Simulation summary

crystal  symmetry  case  method  E_vac − E_F [eV]  experiment
tetragonal WSi2  I4/mmm  (001) slab, 3.9 Å thick film  DFT (LDA)  4.68  WSi2 (I4/mmm): work function 4.7 eV (approximate mid-value of reported values)